Calculated properties

HISS run on interstitial H atom near the interface of a HfSiO4 layer on Si(001), 0.2 Å into the amorphous HfSiO4 from interface 1, the upper (001) face of Si against HfSiO4, bonded to 1 Hf + 1 Si at charge +1, bonded to 1 Si at charge -1 (remark: one site in one model; shallow levels aren't counted; includes a wider rearrangement of the stack) finished: single stable charge state over the full range of E_F in the Si gap = 1 e
HISS run on near-interface O vacancy at the nitrided SiO2/Si(001) interface, 2.7 Å from interface 1 in a-SiO2, coordinated by 2 Si (remark: one site in one model; shallow levels aren't counted) finished: single stable charge state over the full range of E_F in the Si gap = 0.00 e